Simulation summary

With optB88-vdW, we obtain for a neutral interstitial H atom (H_i) in Al4GeO10Si (#38) (48-atom cell, from the pure elements) (remark: doubtful: it includes the strain energy of another functional's geometry) an energy of formation of 2.39 eV.
Calculations on neutral As on the Ga site (As_Ga) (site 3 of 3) in Al2As7Ga5 (#44) (28-atom cell) with r2SCAN yield an average outward displacement of the defect's nearest neighbors of 0.143 Å and a largest displacement of a host atom of 0.167 Å.